DFT results

HISS run on (10-10)-oriented Ba2Ag3In6 surface (#189), 22.3 Å thick layer finished: workfunction = 3.06 eV
HISS run on SnZnTe2 (P63mc), sheet, 3 layers (remark: doubtful) finished: workfunction = 6.39 eV
HISS run on (11-20)-oriented Hf3C2 surface (#166), 4.9 Å thick layer finished: workfunction = 3.30 eV
r2SCAN run on (101)-oriented SrCu4Sn2 surface (#140), 5.6 Å thick layer finished: workfunction = 3.76 eV
LDA run on (10-11)-oriented Ti2In2N surface (#166), 10.8 Å thick layer finished: workfunction = 3.23 eV
PBEsol run on Ni2Zr3Ge4 (C2/m), (010) surface, 8.0 Å film finished: workfunction = 4.33 eV
PBEsol run on (100)-oriented TiTa surface (#65), 4.6 Å thick layer finished: workfunction = 4.49 eV
HISS run on (100)-oriented Ca2Rh2Sb surface (#15), 14.4 Å thick layer finished: workfunction = 3.23 eV
PBEsol run on Hf2Ti3Ge4 (P21/c), (010) surface, 10.3 Å film finished: workfunction = 3.49 eV
HSE03 run on (010)-oriented Pb3SnS4 surface (#12), 6.2 Å thick layer (remark: doubtful) finished: workfunction = 3.67 eV
PBEsol run on ordered Hf0.25Zr0.25Ti0.5Se2, As substituting for Se (next to 2 Ti and 1 Zr) in a sheet, substitution level 1/32 finished: workfunction = 5.49 eV
MS-PBEl run on (10-10)-oriented CaSb surface (#194), 12.3 Å thick layer (remark: doubtful: the cells may differ in a second way, such as a distortion that only some of them made, so their differences needn't come from the stated change) finished: workfunction = 2.91 eV
PBEsol run on (100)-oriented SnHg3Se4 surface (#121), 9.4 Å thick layer finished: workfunction = 4.33 eV
rev-vdW-DF2 run on (0001)-oriented Rh3Pt surface (#194), 4.4 Å thick layer finished: workfunction = 5.61 eV
r2SCAN run on (001)-oriented ZrPtGa2 surface (#62), 19.7 Å thick layer finished: workfunction = 4.02 eV
HISS run on (010)-oriented WSi2C3 surface (#44), 19.1 Å thick layer finished: workfunction = 5.48 eV
LDA run on CsGaP (Immm), (100) surface, 5.8 Å film (remark: doubtful: the run may have ended in a false, metastable or unconverged electronic or spin state) finished: workfunction = 3.24 eV
PBEsol run on (100)-oriented GaAlBAs3 surface (#44), 5.6 Å thick layer (remark: doubtful) finished: workfunction = 4.98 eV
r2SCAN run on (100)-oriented Ag2Al surface (#129), 10.0 Å thick layer finished: workfunction = 4.16 eV
HSE06 run on (100)-oriented PtAgCu2 surface (#139), 4.0 Å thick layer finished: workfunction = 4.54 eV
HSE06 run on (110)-oriented RuRh2Pd surface (#123), 7.6 Å thick layer finished: workfunction = 4.92 eV
r2SCAN run on (010)-oriented In5Se surface (#8), 5.8 Å thick layer finished: workfunction = 4.04 eV
r2SCAN run on (110)-oriented CoCu3Al4 surface (#123), 10.3 Å thick layer finished: workfunction = 4.66 eV
r2SCAN run on (100)-oriented ScRu2Ga2 surface (#127), 3.5 Å thick layer finished: workfunction = 4.30 eV
HISS run on (11-20)-oriented Au2InSn surface (#160), 4.0 Å thick layer finished: workfunction = 4.43 eV
rVV10 run on (0001)-oriented NbRu3 surface (#194), 8.7 Å thick layer finished: workfunction = 4.80 eV
PBEsol run on Ti3Ir (Fm-3m), (110) surface, 6.6 Å film finished: workfunction = 4.30 eV
LDA run on Sr3CaZn2 (P4mm), (110) surface, 8.1 Å film finished: workfunction = 1.58 eV
v2-sregTM run on Sc2Zr2Ag (I4/mmm), (110) surface, 9.0 Å film finished: workfunction = 3.52 eV
BEEF-vdW run on Ti5Ru6As (Immm), (001) surface, 6.4 Å film finished: workfunction = 4.77 eV
TASK run on (100)-oriented HfAu4Ga surface (#65), 7.3 Å thick layer finished: workfunction = 4.41 eV
MS1 run on (110)-oriented Hf4IrAu surface (#123), 9.1 Å thick layer finished: workfunction = 3.90 eV